diamond cubic Si in Fd-3m, Ti on Si's site, charge -1, spin 1/2, about D2d symmetry, nucleus: Si with 3 Si at 2.33 to 2.34 Å and 1 Ti at 2.50 Å, 2.5 Å from the atom with the most spin, mean of 4 alike by PBEsol on HSE06 geometries (remark: sensitive to the k-mesh; the isotropic part lacks core polarization) -> isotropic ²⁹Si hyperfine coupling a 17.1 MHz, axial ²⁹Si hyperfine coupling b (A∥ = a + 2b) 0.87 MHz
beta-silicon nitride, C–C complex (C_N–C_N), charge -1, spin 1/2, on the N site with 3 Si at a mean 1.73 Å and the N site with 3 Si at a mean 1.73 Å, about C3h symmetry, nucleus: Si with 4 N at 1.73 Å, 3.88 Å from the atom with the most spin, mean of 3 alike by HSE06 (remark: this charge is never the stable one; the isotropic part lacks core polarization) -> isotropic ²⁹Si hyperfine coupling a 1.05 MHz, axial ²⁹Si hyperfine coupling b (A∥ = a + 2b) 0.17 MHz
α-quartz SiO2 in P3221, C on Si's site next to Ga on Si's site, charge 0, spin 1/2, about C1 symmetry, nucleus: Si with 4 O at 1.60 to 1.66 Å, 1.66 Å from the atom with the most spin by PBEsol on HSE06 geometries (remark: the isotropic part lacks core polarization) -> isotropic ²⁹Si hyperfine coupling a 39.7 MHz, axial ²⁹Si hyperfine coupling b (A∥ = a + 2b) -0.91 MHz
3C-silicon carbide in F-43m, #216, interstitial C, 3C polytype, charge 0, spin 1, about D2d symmetry, nucleus: Si with 4 C at 1.88 to 1.90 Å, 3.05 Å from the atom with the most spin, mean of 4 alike by HSE06 (remark: the isotropic part lacks core polarization) -> isotropic ²⁹Si hyperfine coupling a -4.00 MHz, axial ²⁹Si hyperfine coupling b (A∥ = a + 2b) -0.39 MHz